DFT results

Within r²SCAN, Al₅Au₇ (space group C2/m, no. 12) is found to have an unscreened plasma frequency of 5.42 eV, a vF,rms of 8.27 ×10⁵ m/s, a ρλ of 14.9 ×10⁻¹⁶ Ω m², a lowest plasma frequency ωp of 5.21 eV, a largest principal plasma frequency of 5.74 eV and a product of bulk resistivity and mean free path (ρ0λ) along the optimal axis of 13.2 ×10⁻¹⁶ Ω m².
Within r²SCAN, Zn₄CuRh₅ (space group P4/mmm, no. 123) is found to have an unscreened plasma frequency of 6.08 eV, a vF,rms of 4.88 ×10⁵ m/s, a ρλ of 7.70 ×10⁻¹⁶ Ω m², a lowest plasma frequency ωp of 5.02 eV, a largest principal plasma frequency of 6.54 eV and a product of bulk resistivity and mean free path (ρ0λ) along the optimal axis of 6.51 ×10⁻¹⁶ Ω m².
Within r²SCAN, Zn₁₀Au₆Pt (space group P3̄1m, no. 162) is found to have an unscreened plasma frequency of 5.80 eV, a vF,rms of 9.09 ×10⁵ m/s, a ρλ of 14.1 ×10⁻¹⁶ Ω m², a lowest plasma frequency ωp of 5.29 eV, a largest principal plasma frequency of 6.69 eV and a product of bulk resistivity and mean free path (ρ0λ) along the optimal axis of 11.2 ×10⁻¹⁶ Ω m².
Within r²SCAN, Al₂Au₇Cu₂ (space group Immm, no. 71) is found to have an unscreened plasma frequency of 6.45 eV, a vF,rms of 9.98 ×10⁵ m/s, a ρλ of 12.4 ×10⁻¹⁶ Ω m², a lowest plasma frequency ωp of 6.00 eV, a largest principal plasma frequency of 6.87 eV and a product of bulk resistivity and mean free path (ρ0λ) along the optimal axis of 11.0 ×10⁻¹⁶ Ω m².